Computed values

| Formula | Symmetry | System | Method | Remark | Result | expt. |
|---|---|---|---|---|---|---|
| Li₃N | Pm-3m, no. 221 | ε_[001] = +2%, uniaxial | r²SCAN | - | volumetric mass density 0.982 g/cm3; ⟨dNN⟩ 1.942 angstrom; shortest N–neighbor distance in the first coordination shell 1.932 angstrom; first-shell N bond distance (max.) 1.972 angstrom; mean transverse normal strain -0.033 % | unstrained Li3N (hexagonal, P6/mmm): density 1.27 g/cm³ (298 K) |
| IrRuBaAs₂ | I-4m2, no. 119 | - | OFR2 | - | DOS within ~0.2 eV of EF 0.447 states/eV per atom | - |
| AgTaGe₂ | P4/nmm, no. 129 | - | r²SCAN | - | E_f 0.0 eV/atom | - |
| Zr₂ScN₃ | P-3m1, no. 164 | - | GGA-PBEsol | - | lowest optical-branch frequency at the BZ center (negative for an imaginary mode) 150.7 cm^-1; phonon-limited in-plane resistivity ρab at room temperature 12.71 uOhm cm; 300 K lattice-scattering resistivity along c 17.04 uOhm cm; total EPC strength λ 0.535; electronic mean free path ℓ at room temperature 7.505 nm | - |
| SnSrTe₂ | Cm, no. 8 | - | PET-OMAD-S (machine-learned potential) | - | mean atomic volume 34 Å³/atom | - |
| Nb₃TaN₄O₄ | P1, no. 1 | - | r²SCAN | - | volumetric mass density 7.494 g/cm3; ⟨dNN⟩ 2.012 angstrom; a 4.979 angstrom; length of lattice vector b 5.039 angstrom; lattice constant c 5.194 angstrom; average distance from Ta to its 7 nearest neighbors 2.090 angstrom | - |
| TaRuIrCo | Pmmm | - | GGA-PBEsol | - | E_f -0.4 eV/atom | - |
| SnB₂O₃Cl₂ | P31m, no. 157 | - | r2SCAN+rVV10 | doubtful | directional harmonic mean hole mass ⟨1/mh*⟩⁻¹ 1.198 m_e | - |
| Zn3CdSSeTe2 | Cm | - | revPBE0 | - | calculated band gap 2.3 eV | - |
| ZrHf₃S₂Se₄Te₂ | Cm, no. 8 | - | HSE06+D3(BJ) | - | mean atomic volume 25 Å³/atom | - |
| Zn₃CdMg₂O₆ | P3m1, no. 156 | - | r2SCAN+rVV10 | - | calculated minimum direct band gap 1.939 eV | - |
| InSbSeTe₂ | C2/m, no. 12 | ε_[010] = +2%, uniaxial | HSE06+D3(BJ) | - | mean atomic volume 28 Å³/atom | - |